Computed values

surface reaction cyclo[C(CHC)CHCHCHCH]* → cyclo[C(CHC)CCHCHCH]* + H* over the Al-terminated (100) plane of RuAl by harmonic transition-state theory on r²SCAN+rVV10//rev-vdW-DF2 (remark: the same calculation in rev-vdW-DF2 missed its lab check on barriers; the program warned about an electronic state) => log10 of the forward rate coefficient in s⁻¹ at 200 °C -2.7, log10 of the forward rate coefficient in s⁻¹ at 300 °C -0.1, log10 of the forward rate coefficient in s⁻¹ at 400 °C 1.8, log10(k_rev/s⁻¹) at 300 °C, per site at unit coverages 4.5
the reaction H2O* → OH* + H* on Ru(10-15) precovered with 8.9 O per nm², 1.35 nm² cell by harmonic transition-state theory on r²SCAN+rVV10//rev-vdW-DF2 (remark: the same calculation in rev-vdW-DF2 missed its lab check on clean surfaces' barriers; the layer rearranges into a higher form than its reference, and a lower one may exist; the search may have missed a lower arrangement of the layer) => log10 of the forward rate coefficient in s⁻¹ at 200 °C -0.4, log10 of the forward rate coefficient in s⁻¹ at 300 °C 2.0, log10 of the forward rate coefficient in s⁻¹ at 400 °C 3.8, log10(k_rev/s⁻¹) at 300 °C, per site at unit coverages 4.5, log₁₀ of the reaction probability per gas-surface collision at 300 °C, without blocking by the layer -5.5
elementary step *IrCl₃ + *H → *IrCl₂ + *HCl on the Si-terminated (011) surface of IrSi (b < a < c setting) by harmonic transition-state theory on rev-vdW-DF2 (remark: this method missed its lab check on barriers; a bond is so stretched that an adsorbate may be little more than its pieces; a lower path, on which other bonds change too, may exist) => log10(k_f/s⁻¹) at 200 °C, per site at unit coverages 3.0, log10(k_f/s⁻¹) at 300 °C, per site at unit coverages 4.9, log10(k_f/s⁻¹) at 400 °C, per site at unit coverages 6.2
the reaction CH2OH* → HCHO* + H* on Mo(321) by harmonic transition-state theory on optB88-vdW//rev-vdW-DF2 (remark: the same calculation in rev-vdW-DF2 missed its lab check on barriers) => log10 of the forward rate coefficient in s⁻¹ at 200 °C 8.3, log10 of the forward rate coefficient in s⁻¹ at 300 °C 9.1, log10 of the forward rate coefficient in s⁻¹ at 400 °C 9.7, log10(k_rev/s⁻¹) at 300 °C, per site at unit coverages -2.2
the reaction IrO(CH2CHCHCH2)* → IrO* + CH2CHCHCH2* on Ir(211) by harmonic transition-state theory on r²SCAN+rVV10//rev-vdW-DF2 (remark: the same calculation in rev-vdW-DF2 missed its lab check on barriers; the barrier may be far too high, as the path may not begin at the reactant's lowest pose) => log10 of the forward rate coefficient in s⁻¹ at 200 °C 8.1, log10 of the forward rate coefficient in s⁻¹ at 300 °C 9.0, log10 of the forward rate coefficient in s⁻¹ at 400 °C 9.6, log10(k_rev/s⁻¹) at 300 °C, per site at unit coverages 1.0
elementary step cyclo[CH(SiI₂)CHCHCHCH]* → cyclo[CH(SiI)CHCHCHCH]* + I* on the Ni/Si-terminated NiSi(111) surface by harmonic transition-state theory on RPBE//rev-vdW-DF2 => log10 of the forward rate coefficient in s⁻¹ at 200 °C 13.0, log10 of the forward rate coefficient in s⁻¹ at 300 °C 13.1, log10 of the forward rate coefficient in s⁻¹ at 400 °C 13.1, log10(k_rev/s⁻¹) at 300 °C, per site at unit coverages 8.8
dissociation of SiClN(C(CH₃)(NCH₃))(CH₃)* into SiN(C(CH₃)(NCH₃))(CH₃)* and Cl* on Si-terminated CoSi₂(111) by harmonic transition-state theory on r²SCAN+rVV10//rev-vdW-DF2 (remark: the same calculation in rev-vdW-DF2 missed its lab check on barriers) => log10 of the forward rate coefficient in s⁻¹ at 200 °C -1.6, log10 of the forward rate coefficient in s⁻¹ at 300 °C 1.0, log10 of the forward rate coefficient in s⁻¹ at 400 °C 2.8, log10(k_rev/s⁻¹) at 300 °C, per site at unit coverages -1.0
CCCC* → 2 C2* on Rh(211) by harmonic transition-state theory on rev-vdW-DF2 (remark: this method missed its lab check on barriers) => log10 of the forward rate coefficient in s⁻¹ at 200 °C 6.0, log10 of the forward rate coefficient in s⁻¹ at 300 °C 7.3, log10 of the forward rate coefficient in s⁻¹ at 400 °C 8.2, log10(k_rev/s⁻¹) at 300 °C, per site at unit coverages 0.7
the reaction cyclo[CCHCHCHCH]* → cyclo[CCCHCHCH]* + H* on Si-terminated NbSi2(10-12) by harmonic transition-state theory on rev-vdW-DF2 (remark: this method missed its lab check on barriers; the surface itself rearranges) => log10 of the forward rate coefficient in s⁻¹ at 200 °C 4.5, log10 of the forward rate coefficient in s⁻¹ at 300 °C 6.0, log10 of the forward rate coefficient in s⁻¹ at 400 °C 7.1, log10(k_rev/s⁻¹) at 300 °C, per site at unit coverages 1.8
Si₃H₈* dissociation to SiH₃SiHSiH₃* + H* over the hexagonal MoSi₂(101̄1) surface with Si termination by harmonic transition-state theory on optB88-vdW//rev-vdW-DF2 (remark: the same calculation in rev-vdW-DF2 missed its lab check on barriers; the saddle is mainly another motion than the bond's breaking) => log10 of the forward rate coefficient in s⁻¹ at 200 °C 10.1, log10 of the forward rate coefficient in s⁻¹ at 300 °C 10.5, log10 of the forward rate coefficient in s⁻¹ at 400 °C 10.8, log10(k_rev/s⁻¹) at 300 °C, per site at unit coverages 2.5, log10 of the fraction of gas-phase collisions with the surface that lead to reaction at 300 °C -0.7
reaction cyclo[CH(SiI3)CHCHCHCH]* → cyclo[CH(SiI2)CHCHCHCH]* + I* on Si-terminated TiSi(210) (axes b < c < a) by harmonic transition-state theory on optB88-vdW//rev-vdW-DF2 (remark: the same calculation in rev-vdW-DF2 missed its lab check on barriers; the saddle is mainly another motion than the bond's breaking) => log10 of the forward rate coefficient in s⁻¹ at 200 °C 11.3, log10 of the forward rate coefficient in s⁻¹ at 300 °C 11.3, log10 of the forward rate coefficient in s⁻¹ at 400 °C 11.3, log10(k_rev/s⁻¹) at 300 °C, per site at unit coverages 1.4, log10 of the fraction of gas-phase collisions with the surface that lead to reaction at 300 °C 0.0
step Al(N(CH₃)₃)* → Al* + N(CH₃)₃* on the (110) face of RhAl, Al/Rh-terminated by harmonic transition-state theory on optB88-vdW//rev-vdW-DF2 (remark: the same calculation in rev-vdW-DF2 missed its lab check on barriers) => log10 of the forward rate coefficient in s⁻¹ at 200 °C 3.3, log10 of the forward rate coefficient in s⁻¹ at 300 °C 5.1, log10 of the forward rate coefficient in s⁻¹ at 400 °C 6.3, log10(k_rev/s⁻¹) at 300 °C, per site at unit coverages 8.6
dissociation of adsorbed AlCl₃I into AlCl₃* and I* on Al-terminated Al₃Ta(110) by harmonic transition-state theory on RPBE//rev-vdW-DF2 => log10 of the forward rate coefficient in s⁻¹ at 200 °C 5.3, log10 of the forward rate coefficient in s⁻¹ at 300 °C 6.6, log10 of the forward rate coefficient in s⁻¹ at 400 °C 7.4, log10(k_rev/s⁻¹) at 300 °C, per site at unit coverages -0.6
dissociation of adsorbed NH₂ into adsorbed NH and H on the Co/Si-terminated CoSi(100) surface by harmonic transition-state theory on RPBE//rev-vdW-DF2 => log10 of the forward rate coefficient in s⁻¹ at 200 °C -2.1, log10 of the forward rate coefficient in s⁻¹ at 300 °C 0.6, log10 of the forward rate coefficient in s⁻¹ at 400 °C 2.6, log10(k_rev/s⁻¹) at 300 °C, per site at unit coverages 6.5
reaction CCC* → C2* + C* on Si-terminated C54-TiSi₂(111) by harmonic transition-state theory on optB88-vdW//rev-vdW-DF2 (remark: the same calculation in rev-vdW-DF2 missed its lab check on barriers; the surface itself rearranges) => log10 of the forward rate coefficient in s⁻¹ at 200 °C 1.4, log10 of the forward rate coefficient in s⁻¹ at 300 °C 3.5, log10 of the forward rate coefficient in s⁻¹ at 400 °C 5.0, log10(k_rev/s⁻¹) at 300 °C, per site at unit coverages 4.3
reaction NiCp2* → Ni(cyclo[CCHCHCHCH])(Cp)* + H* on Ni-terminated δ-Ni2Si(100) (axes b < a < c) by harmonic transition-state theory on rev-vdW-DF2 (remark: this method missed its lab check on barriers) => log10 of the forward rate coefficient in s⁻¹ at 200 °C 4.0, log10 of the forward rate coefficient in s⁻¹ at 300 °C 5.6, log10 of the forward rate coefficient in s⁻¹ at 400 °C 6.8, log10(k_rev/s⁻¹) at 300 °C, per site at unit coverages -15.5, log10 of the fraction of gas-phase collisions with the surface that lead to reaction at 300 °C 0.0
the reaction cyclo[CCHCH(O)CHCHCH]* → cyclo[CCH(O)CHCCHCH]* + H* on W(110) by harmonic transition-state theory on optB88-vdW//rev-vdW-DF2 (remark: the same calculation in rev-vdW-DF2 missed its lab check on barriers) => log10 of the forward rate coefficient in s⁻¹ at 200 °C 2.0, log10 of the forward rate coefficient in s⁻¹ at 300 °C 3.9, log10 of the forward rate coefficient in s⁻¹ at 400 °C 5.3, log10(k_rev/s⁻¹) at 300 °C, per site at unit coverages 5.0
bond cleavage in COOH* yielding CO₂* and H* on the Mo/N-terminated (001) facet of β-phase Mo₂N by harmonic transition-state theory on optB88-vdW//rev-vdW-DF2 (remark: the same calculation in rev-vdW-DF2 missed its lab check on barriers) => log10 of the forward rate coefficient in s⁻¹ at 200 °C 4.3, log10 of the forward rate coefficient in s⁻¹ at 300 °C 5.7, log10 of the forward rate coefficient in s⁻¹ at 400 °C 6.7, log10(k_rev/s⁻¹) at 300 °C, per site at unit coverages -2.2
dissociation of adsorbed Hf(NH)Cl into adsorbed Hf(NH) and Cl on the Hf/N-terminated HfN(100) surface by harmonic transition-state theory on RPBE//rev-vdW-DF2 (remark: the program warned about an electronic state) => log10 of the forward rate coefficient in s⁻¹ at 200 °C 2.3, log10 of the forward rate coefficient in s⁻¹ at 300 °C 4.2, log10 of the forward rate coefficient in s⁻¹ at 400 °C 5.4, log10(k_rev/s⁻¹) at 300 °C, per site at unit coverages 9.6
CNH* dissociation into NH* and C* on Cu(111) by harmonic transition-state theory on rev-vdW-DF2 (remark: this method missed its lab check on barriers) => log10 of the forward rate coefficient in s⁻¹ at 200 °C -16.7, log10 of the forward rate coefficient in s⁻¹ at 300 °C -11.9, log10 of the forward rate coefficient in s⁻¹ at 400 °C -8.4, log10(k_rev/s⁻¹) at 300 °C, per site at unit coverages 6.7
dissociation of adsorbed CH₂CHCH into adsorbed CHCHCH and H on the Al/Co-terminated CoAl(110) surface by harmonic transition-state theory on optB88-vdW//rev-vdW-DF2 (remark: the same calculation in rev-vdW-DF2 missed its lab check on barriers) => log10 of the forward rate coefficient in s⁻¹ at 200 °C 9.4, log10 of the forward rate coefficient in s⁻¹ at 300 °C 10.0, log10 of the forward rate coefficient in s⁻¹ at 400 °C 10.4, log10(k_rev/s⁻¹) at 300 °C, per site at unit coverages 7.1
dissociation of adsorbed SiHCl₂ into SiHCl* and Cl* on Si-terminated Mo₃Si(110) by harmonic transition-state theory on RPBE//rev-vdW-DF2 => log10 of the forward rate coefficient in s⁻¹ at 200 °C 10.3, log10 of the forward rate coefficient in s⁻¹ at 300 °C 10.6, log10 of the forward rate coefficient in s⁻¹ at 400 °C 10.9, log10(k_rev/s⁻¹) at 300 °C, per site at unit coverages 11.0
decomposition of adsorbed NH₂ to adsorbed NH and adsorbed H on the nitrogen-terminated (101̄1) face of ε-TaN by harmonic transition-state theory on r²SCAN+rVV10//rev-vdW-DF2 (remark: the same calculation in rev-vdW-DF2 missed its lab check on barriers) => log10 of the forward rate coefficient in s⁻¹ at 200 °C 3.9, log10 of the forward rate coefficient in s⁻¹ at 300 °C 5.5, log10 of the forward rate coefficient in s⁻¹ at 400 °C 6.7, log10(k_rev/s⁻¹) at 300 °C, per site at unit coverages -1.4
elementary step Ir(cyclo[CH₂CH₂CHCHCH₂CHCHCH])* → Ir* + cyclo[CH₂CH₂CHCHCH₂CHCHCH]* over IrAl(110) with mixed Al/Ir termination by harmonic transition-state theory on optB88-vdW//rev-vdW-DF2 (remark: the same calculation in rev-vdW-DF2 missed its lab check on barriers) => log10 of the forward rate coefficient in s⁻¹ at 200 °C -12.2, log10 of the forward rate coefficient in s⁻¹ at 300 °C -7.7, log10 of the forward rate coefficient in s⁻¹ at 400 °C -4.5, log10(k_rev/s⁻¹) at 300 °C, per site at unit coverages 3.8